{"compound": "trigonal CuAlTe2 (copper aluminum telluride)", "space_group": "P3m1", "system": "pressure: 2 GPa", "method": "LDA", "lowest optical-branch frequency at the BZ center (negative for an imaginary mode) [cm-1]": 25.40}
{"compound": "L12 lanthanum tristannide", "space_group": "Pm-3m", "system": "+2.25% strain applied along the [001] axis", "method": "r2SCAN", "remark": "without LO-TO splitting", "highest optical phonon frequency at Γ [cm-1]": 141}
{"compound": "wurtzite boron antimonide", "method": "PET-OMat-S (machine-learned potential)", "enthalpy of formation [eV per atom]": 0.39}
{"compound": "orthorhombic Ru3Ir2NiCu2", "space_group": "C222", "method": "PET-OMat-S (machine-learned potential)", "V/N [Å³ per atom]": 13.2}
{"compound": "hexagonal CdIn2GeO6", "space_group": "P-6m2", "method": "PBE", "enthalpy of formation [eV per atom]": -1.29}
{"compound": "Mg3HgSeTe3", "space_group": "R3m", "system": "on the lattice of Cd3HgSeTe3", "method": "PBEsol0", "calculated bandgap [eV]": 2.07}
{"compound": "trigonal TaW2MoN4", "space_group": "P3m1", "system": "+1.2% (0001) biaxial strain", "method": "PBEsol", "density of electronic states g(E) within roughly 0.2 eV on either side of the Fermi level [states/eV per atom]": 0.711, "strain energy E_s [meV per atom]": 2.664, "average in-plane stress (tensile positive) [GPa]": 3.273}
{"compound": "SnSi9", "space_group": "I-4", "method": "PBEsol", "calculated bandgap [eV]": 0.52}
{"compound": "MgFeClBr3", "system": "two-dimensional (2D) nanosheet, +2% in-plane uniaxial strain perpendicular to the shortest lattice vector", "method": "HSEsol", "total magnetic moment per atom [μB per atom]": 0.67}
{"compound": "PbBi2Se4", "system": "two-dimensional (2D) nanosheet, +3% in-plane uniaxial strain perpendicular to the shortest lattice vector", "method": "WC", "calculated minimum direct band gap [eV]": 1.141}
{"compound": "CaNiHg", "space_group": "Pnma", "method": "PBE", "total magnetic moment per atom [μB per atom]": 0.00}
{"compound": "tetragonal LaBiAl2O6", "space_group": "P4_2/mcm", "method": "vdW-DF-cx", "electron effective mass m* [m0]": 0.48}
{"compound": "TiSiO4", "space_group": "P2", "system": "+1.5% uniaxial strain along [001]", "method": "SevenNet-l3i5 (machine-learned potential)", "strain energy E_s [meV per atom]": 0.809, "uniaxial normal stress (compression negative) [GPa]": 1.043}
{"compound": "tetragonal HfO2 (hafnium dioxide)", "space_group": "P4_2/nmc", "system": "-3.6% (100) biaxial strain", "method": "PET-MAD-S 1.6 (machine-learned potential)", "remark": "without LO-TO splitting", "highest optical phonon frequency at Γ [cm-1]": 717, "expt.": "unstrained HfO2 (monoclinic, P21/c): highest zone-centre phonon = 774 cm⁻¹ (highest Raman-active mode, Raman spectroscopy)"}
{"compound": "rhombohedral GaAlPAs", "space_group": "R3m", "method": "MS2", "remark": "doubtful", "electron effective mass m* [m0]": 0.15}
{"compound": "monoclinic In3TeSeS", "space_group": "Cm", "method": "PBE+D3(BJ)", "bulk modulus B [GPa]": 23}
{"compound": "tetragonal rutile stannic oxide", "system": "+2.4% (110) biaxial strain", "method": "PBEsol", "strain energy E_s [meV per atom]": 20.43, "average in-plane stress (tensile positive) [GPa]": 10.93}
{"compound": "InGa3AlSb5", "space_group": "R3m", "system": "+2% biaxial strain in the (0001) plane", "method": "revTPSS", "strain energy E_s [meV per atom]": 7.296, "average in-plane stress (tensile positive) [GPa]": 1.919}
{"compound": "trigonal PtSeTe", "space_group": "P3m1", "method": "rev-vdW-DF2", "enthalpy of formation [eV per atom]": -0.37}
{"compound": "HfZr4O10", "space_group": "I4/m", "method": "SevenNet-0 (machine-learned potential)", "V/N [Å³ per atom]": 11.3}
{"compound": "rhombohedral Mo3Fe3Sn2", "space_group": "R-3m", "method": "PW91", "density of electronic states g(E) within roughly 0.2 eV on either side of the Fermi level [states/eV per atom]": 0.778, "degree of spin polarisation around E_F [%]": 20.81, "maximum spin magnetic moment on a single atom [μB]": 2.253}
{"compound": "VPtS2Se2", "system": "sheet", "method": "PW91", "total magnetic moment per atom [μB per atom]": 0.17}
{"compound": "orthorhombic TaVRe", "space_group": "Imma", "system": "+2% strain applied along the [001] axis", "method": "PBEsol", "density of electronic states g(E) within roughly 0.2 eV on either side of the Fermi level [states/eV per atom]": 0.923, "strain energy E_s [meV per atom]": 3.515, "uniaxial normal stress (compression negative) [GPa]": 3.654}
{"compound": "Hf3Zr2S5Te5", "space_group": "P3m1", "system": "+1.5% biaxial strain in the (0001) plane, other dimensions held", "method": "r²SCAN+D3(BJ)", "strain energy E_s [meV per atom]": 3.753, "average in-plane stress (tensile positive) [GPa]": 1.627}